Simulation summary

r²SCAN+rVV10 run on Ga-substitutional Al in freestanding ML GaS (remark: a lower bound, as the guest's own compounds aren't counted; not checked against measurements) finished: neutral defect formation energy (Ga-rich, Al from fcc Al) = -0.56 eV, neutral defect formation energy (S-rich, Al from fcc Al) = -2.02 eV
rev-vdW-DF2 on r²SCAN+rVV10 geometries run on carbon-doped oxide (SiCOH) with one CH3 for every three Si (amorphous Si30C10O55H30 model), one Cl2 molecule, at one cell's lowest site, centred 2.81 Å from the nearest atom of the undisturbed glass, closest contact Cl to H 2.78 Å (remark: not checked against measurements; the glass is a bond-switching model) finished: ΔE_sol (free gas → dissolved state, negative if exothermic) = -0.58 eV
detailed balance with unit sticking on RPBE//rev-vdW-DF2 run on MoO2 adspecies on the Si termination of Mo3Si(110) (remark: the same calculation in rev-vdW-DF2 missed its lab check on binding energies) finished: log10 k_des (s⁻¹) at 200 °C = -30.3, log10 k_des (s⁻¹) at 300 °C = -21.8, log10 k_des (s⁻¹) at 400 °C = -15.8
DD-PBE0 on HSE06 geometries run on tetragonal strontium titanate in I4/mcm, tetragonal, oxygen–strontium divacancy (VO–VSr), charge +1, spin 1/2, on the O site with 4 Sr and 2 Ti at a mean 2.49 Å, about C1 symmetry, nucleus: O with 2 Ti at 1.87 to 1.94 Å and 3 Sr at 2.77 to 2.84 Å, 2.68 Å from the atom with the most spin (remark: this charge is never the stable one; some of the distortion may be the host's own) finished: isotropic part of the ¹⁷O hyperfine tensor = -1.64 MHz, anisotropic ¹⁷O hyperfine coupling constant b (A∥ = a + 2b) = -2.80 MHz, ¹⁷O nuclear quadrupole coupling e²Qq/h = -0.88 MHz, atomic spin population (Voronoi partitioning) = 0.013 electrons